Computed values

MgFe$_{2}$O$_{3}$ (Immm)
functional: HSE06 hybrid DFT
largest on-site spin moment: 3.668 Bohr magnetons

MnCo2Ni (I-4m2)
functional: r2SCAN meta-GGA
formation energy from the elements: -0.04 eV/atom

RuCoAg2Al6 (P3m1), -1.2% biaxial strain in the (10-10) plane
functional: HSEsol+SOC
DOS near E$_{F}$ (about ±0.2 eV): 0.270 states/eV per atom
strain energy: 3.742 meV atom⁻¹
mean in-plane normal stress in the tension-positive convention: -3.227 GPa

MoInOF$_{2}$ (P4/mmm)
functional: SevenNet-l3i5 (machine-learned potential)
polycrystalline shear modulus in the Voigt-Reuss-Hill approximation: 21.50 GPa
Hill-averaged Young's modulus: 60.72 GPa
stiffness matrix element C11: 179.2 GPa
stiffness matrix element C12: 60.81 GPa
stiffness matrix element C13: 69.92 GPa
stiffness matrix element C33: 304.0 GPa

LaYPt$_{4}$Ni$_{6}$ (Immm), ferromagnetic (010) planes stacked antiferromagnetically
functional: r2SCAN meta-GGA
remark: doubtful
total magnetic moment per atom: 0.00 μB/atom

CaLa$_{2}$RhO$_{6}$ (R$\bar{3}$), (0001) in-plane biaxial strain of -2.25%, no out-of-plane cell relaxation
functional: OFR2
spin polarisation near the Fermi level: -92.02 %
largest on-site spin moment: 0.603 Bohr magnetons

Zn$_{2}$CuGaSe$_{4}$ (Pmm2)
functional: r2SCAN meta-GGA
energy difference ΔE with respect to the I$\bar{4}$2m ordered configuration: 39.95 meV atom⁻¹

ThFe$_{2}$Si$_{2}$ (I4/mmm), ε_[100] = -1.2%, uniaxial
functional: DFT (PBEsol)
remark: without LO-TO splitting
highest-frequency Γ mode without LO–TO splitting: 433 cm^-1

La4CoBi2 (Cmmm)
functional: r2SCAN meta-GGA
crystal density: 7.922 g/cm3
average nearest-neighbor distance: 2.922 Å
unit-cell edge length a: 5.211 Å
b-axis lattice constant: 17.07 Å
c: 4.866 Å
min. NN distance for Bi: 3.537 Å

SrTi$_{3}$O$_{7}$ (P2$_{1}$/m), ε_[100] = +2%, uniaxial
functional: HSE06 hybrid DFT
calculated smallest direct gap: 4.365 eV

Kr (Fm$\bar{3}$m), under an applied pressure of 6 GPa
functional: rSCAN
calculated E$_{gap}$: 8.44 eV
measured: Kr (solid, Fm-3m) at ambient pressure: band gap = 11.7 eV

NiMo$_{2}$Si$_{2}$ (C2/m), ε_[001] = +1%, uniaxial
functional: PET-OMat-S (machine-learned potential)
V/N: 13.5 A^3/atom